{"compound": "anatase (titanium dioxide)", "system": "hafnium-on-titanium substitution (Hf(Ti))", "method": "DD-RSH-CAM", "d_min(Hf–O), q = 0 [angstrom]": 2.03, "off-center displacement of Hf (charge state 0) [angstrom]": 0.00}